formula & symmetry & theory & compression modulus [GPa] \\
\hline
Zr9C2N4 & P-3c1 & r²SCAN & 197 \\
AuAsO4 & C2/c & r²SCAN & 28 \\
HgC$_{3}$N$_{2}$H$_{6}$Cl$_{2}$ & #70 & r²SCAN+rVV10 & 17 \\
intermetallic Ta$_{2}$Be & #140 & r²SCAN & 197 \\
Na1 P2 S6 Sc1 & #43 & r²SCAN & 17 \\
cubic antiperovskite Ca$_{3}$PbO & - & r²SCAN & 58 \\
NP-LaPtSn & - & r²SCAN & 99 \\
bismuth aluminum oxide BiAlO$_{2}$ & #194 & r²SCAN & 152 \\
zirconium copper germanide Zr$_{3}$Cu$_{4}$Ge$_{4}$ & #71 & r²SCAN & 143 \\
Zr15RuO32 & P1 & r²SCAN & 228 \\
As1 Ba4 O1 Sb1 & #107 & r²SCAN+rVV10 & 39 \\
As1 Ni1 O3 & #1 & r²SCAN+U & 99 \\
intermetallic Sc$_{6}$FeAl$_{2}$ & #189 & r²SCAN & 69 \\
As1 Mg2 N3 & #36 & r²SCAN+rVV10 & 143 \\
Zr3Cu3O & Fd-3m & r²SCAN & 155 \\
copper magnesium gallium sulfide CuMg$_{2}$GaS$_{4}$ & #31 & r²SCAN+rVV10 & 72 \\